{"formula": "Au₄In₇Bi", "sg": "P4̄3m", "case": "neutral Au interstitial (Auᵢ), 24-atom supercell", "xc": "AM05", "DOS near E_F (about ±0.4 eV) [states/eV per atom]": 0.349}
{"formula": "AuSnBi", "sg": "F-43m", "case": "(110) surface, 4.8 Å film", "xc": "vdW-DF-C09", "DOS near E_F (about ±0.2 eV) [states/eV per atom]": 0.500}